{"compound": "rhombohedral NaBiO3", "space_group": "R3c", "system": "temperature: 300", "method": "Boltzmann equation in PET-MAD, on a structure that the potential relaxed and DFT didn't", "share of the lattice thermal conductivity that is tunnelling between modes at 300 K by the Boltzmann equation in a learned potential [%]": 8, "share of the heat-carrying phonons' scattering that is by four-phonon collisions at 300 K by the Boltzmann equation in a learned potential [%]": 9, "free path beyond which half of the heat is carried at 300 K by the Boltzmann equation in a learned potential [nm]": 26.3}